According to MACE-MPA-0 (machine-learned potential), Ca2PbBiO6 in R3 (remark: without LO-TO splitting) has a maximum zone-center phonon frequency (no LO-TO splitting) of 420 cm⁻¹.

At the MACE-MPA-0 (machine-learned potential) level, Pb4HgS5 in R-3m (remark: without LO-TO splitting) shows a maximum zone-center phonon frequency (no LO-TO splitting) of 254 cm⁻¹.

According to SevenNet-l3i5 (machine-learned potential), NaTlRuF6 in F-43m (remark: without LO-TO splitting) has a maximum zone-center phonon frequency (no LO-TO splitting) of 533 cm⁻¹.

According to DFT-HSE06, Mg2NiAg in Fm-3m (remark: without LO-TO splitting) has a maximum zone-center phonon frequency (no LO-TO splitting) of 274 cm⁻¹.

According to DFT-PBEsol, Sc6Cu2ZnAg3 in I4mm (remark: without LO-TO splitting) has a maximum zone-center phonon frequency (no LO-TO splitting) of 231 cm⁻¹.

According to PET-MAD-S 1.6+D3(BJ) (machine-learned potential), CsMg2Cd2As3 in P4mm (remark: without LO-TO splitting) has a maximum zone-center phonon frequency (no LO-TO splitting) of 303 cm⁻¹.

At the SG4 level, KVN2 in Fd-3m (remark: without LO-TO splitting) shows a maximum zone-center phonon frequency (no LO-TO splitting) of 1085 cm⁻¹.

According to DFT-PBEsol, Zr3Ir in Pm-3n (remark: without LO-TO splitting) has a maximum zone-center phonon frequency (no LO-TO splitting) of 255 cm⁻¹.

According to PET-MAD-S 1.6 (machine-learned potential), L12 TiAl3 in Pm-3m (remark: without LO-TO splitting) has a maximum zone-center phonon frequency (no LO-TO splitting) of 362 cm⁻¹.

According to DFT-PBEsol, Hg2MgO3 in Cmc21 (remark: without LO-TO splitting) has a maximum zone-center phonon frequency (no LO-TO splitting) of 558 cm⁻¹.

According to r²SCAN+D3(BJ), C3H5AuClN in P21/m (at a pressure of 1 GPa) (remark: without LO-TO splitting) has a maximum zone-center phonon frequency (no LO-TO splitting) of 3153 cm⁻¹.

At the WC level, LaCuGe in P-6m2 (+1.5% biaxial strain parallel to (0001), zero out-of-plane strain) (remark: without LO-TO splitting) shows a maximum zone-center phonon frequency (no LO-TO splitting) of 222 cm⁻¹.

At the DFT-PBEsol level, ZnAlInS2Te2 in C2 (remark: without LO-TO splitting) shows a maximum zone-center phonon frequency (no LO-TO splitting) of 429 cm⁻¹.

At the PET-OMat-S (machine-learned potential) level, Ti5Pt4Au in P4/mmm (remark: without LO-TO splitting) shows a maximum zone-center phonon frequency (no LO-TO splitting) of 273 cm⁻¹.

At the PET-OMat-S (machine-learned potential) level, Pt6PbAl in P4/mmm (remark: without LO-TO splitting) shows a maximum zone-center phonon frequency (no LO-TO splitting) of 238 cm⁻¹.

At the MACE-MPA-0 (machine-learned potential) level, Sr2PtAl in R3m (remark: without LO-TO splitting) shows a maximum zone-center phonon frequency (no LO-TO splitting) of 272 cm⁻¹.